Q: What does PBE+D3 give for (C3N3Cl3)(Cl2)3 (R3)?
A: The density is 1.69 g/cm³.